First-principles data

The 197Au Mössbauer spectrum of Ba₂Pt₄AuIn₃ (P4̄m2) was studied in r2SCAN, where its Mössbauer quadrupole splitting of gold equals 0.50 mm/s, its Au-site V_zz equals 4.69 ×10²¹ V/m² and its gold electric field gradient (EFG) asymmetry parameter equals 0.00.
The 193Ir Mössbauer spectrum of CaNi₂Ir₃ (P6/mmm) was studied in r2SCAN, where its Mössbauer quadrupole splitting of iridium equals -2.65 mm/s, its Ir-site V_zz equals -17.1 ×10²¹ V/m² and its iridium electric field gradient (EFG) asymmetry parameter equals 0.15.
The 197Au Mössbauer spectrum of CaScAu₂ (P4/mmm) was studied in r2SCAN, where its Mössbauer quadrupole splitting of gold equals -2.04 mm/s, its Au-site V_zz equals -17.2 ×10²¹ V/m² and its gold electric field gradient (EFG) asymmetry parameter equals 0.87.
Within r2SCAN+rVV10, the 197Au Mössbauer spectrum of AgAu₂F₁₂ (P1̄) is found to have a Mössbauer quadrupole splitting of gold of -1.07 mm/s, an Au-site V_zz of -9.75 ×10²¹ V/m² and a gold electric field gradient (EFG) asymmetry parameter of 0.48.
The 193Ir Mössbauer spectrum of Mg₂FeIrGe₂ (Ibam) was studied in r2SCAN, where its Mössbauer quadrupole splitting of iridium equals 0.93 mm/s, its Ir-site V_zz equals 5.99 ×10²¹ V/m² and its iridium electric field gradient (EFG) asymmetry parameter equals 0.25.
Within r2SCAN, the 193Ir Mössbauer spectrum of Mg₂IrGe (P6₃/mmc) is found to have a Mössbauer quadrupole splitting of iridium of -1.09 mm/s, an Ir-site V_zz of -7.08 ×10²¹ V/m² and an iridium electric field gradient (EFG) asymmetry parameter of 0.00.
Within r2SCAN, the 197Au Mössbauer spectrum of CaMgAu₂ (R3̄m) is found to have a Mössbauer quadrupole splitting of gold of 1.56 mm/s, an Au-site V_zz of 14.7 ×10²¹ V/m² and a gold electric field gradient (EFG) asymmetry parameter of 0.00.
The 193Ir Mössbauer spectrum of SrTiTaIr₂ (I4̄m2) was studied in r2SCAN, where its Mössbauer quadrupole splitting of iridium equals -4.06 mm/s, its Ir-site V_zz equals -26.1 ×10²¹ V/m² and its iridium electric field gradient (EFG) asymmetry parameter equals 0.25.